Computed values

According to r2SCAN, quasi-harmonic to first order, calcium ferrite-type CaAl2O4 (Pnma) has an αV/3 at 300 K (r2SCAN) of 8.1 ×10⁻⁶ K⁻¹, a r²SCAN mean coefficient of linear thermal expansion (CLTE) between 300 and 1000 K of 10.1 ×10⁻⁶ K⁻¹, an average Grüneisen parameter at 300 K (r2SCAN) of 1.58, a r2SCAN thermal pressure coefficient at 300 K of 4.82 MPa/K, an axial thermal expansivity along a at T = 300 K from r²SCAN of 10.1 ×10⁻⁶ K⁻¹ and a linear thermal expansion coefficient along the b axis at 300 K (r2SCAN) of 6.8 ×10⁻⁶ K⁻¹. Experiment gives CaAl2O4 (P21/c) a linear thermal expansion coefficient of 6.8 10⁻⁶/K (273 to 1473 K).
At the r2SCAN, quasi-harmonic to first order level, yttrium zirconium nitride (YZr₄N₄) (#87) shows an αV/3 at 300 K (r2SCAN) of 6.5 ×10⁻⁶ K⁻¹, a r²SCAN mean coefficient of linear thermal expansion (CLTE) between 300 and 1000 K of 7.5 ×10⁻⁶ K⁻¹, an average Grüneisen parameter at 300 K (r2SCAN) of 1.54 and a r2SCAN thermal pressure coefficient at 300 K of 3.76 MPa/K.
At the r2SCAN, quasi-harmonic to first order level, Th2Zn17-type Sm₂Fe₁₅Al₂ shows an αV/3 at 300 K (r2SCAN) of 11.6 ×10⁻⁶ K⁻¹, a r²SCAN mean coefficient of linear thermal expansion (CLTE) between 300 and 1000 K of 12.4 ×10⁻⁶ K⁻¹, an average Grüneisen parameter at 300 K (r2SCAN) of 1.50 and a r2SCAN thermal pressure coefficient at 300 K of 4.11 MPa/K.
According to r2SCAN, quasi-harmonic to first order, magnesium nickel silicide (MgNi₃Si₂) (#194) has an αV/3 at 300 K (r2SCAN) of 13.3 ×10⁻⁶ K⁻¹, an average Grüneisen parameter at 300 K (r2SCAN) of 1.55, a r2SCAN thermal pressure coefficient at 300 K of 4.69 MPa/K, an axial thermal expansivity along a at T = 300 K from r²SCAN of 9.2 ×10⁻⁶ K⁻¹, a linear thermal expansion coefficient along the b axis at 300 K (r2SCAN) of 9.2 ×10⁻⁶ K⁻¹ and an axial thermal expansivity (1/c)(dc/dT) at 300 K from the r2SCAN meta-GGA of 21.7 ×10⁻⁶ K⁻¹.
At the r2SCAN, quasi-harmonic to first order level, scheelite zirconium germanate shows an αV/3 at 300 K (r2SCAN) of 4.8 ×10⁻⁶ K⁻¹, a r²SCAN mean coefficient of linear thermal expansion (CLTE) between 300 and 1000 K of 6.2 ×10⁻⁶ K⁻¹, an average Grüneisen parameter at 300 K (r2SCAN) of 1.12, a r2SCAN thermal pressure coefficient at 300 K of 3.17 MPa/K, an axial thermal expansivity along a at T = 300 K from r²SCAN of 3.5 ×10⁻⁶ K⁻¹ and a linear thermal expansion coefficient along the b axis at 300 K (r2SCAN) of 3.5 ×10⁻⁶ K⁻¹.
According to r2SCAN, quasi-harmonic to first order, ScAlCO (P63mc) has an αV/3 at 300 K (r2SCAN) of 6.3 ×10⁻⁶ K⁻¹, a r²SCAN mean coefficient of linear thermal expansion (CLTE) between 300 and 1000 K of 8.0 ×10⁻⁶ K⁻¹, an average Grüneisen parameter at 300 K (r2SCAN) of 1.36 and a r2SCAN thermal pressure coefficient at 300 K of 3.43 MPa/K.
According to r2SCAN+rVV10, quasi-harmonic to first order, potassium sodium indium antimonide (K₂NaInSb₂) (#64) has an αV/3 at 300 K (r2SCAN) of 23.1 ×10⁻⁶ K⁻¹, an average Grüneisen parameter at 300 K (r2SCAN) of 1.28 and a r2SCAN thermal pressure coefficient at 300 K of 1.54 MPa/K.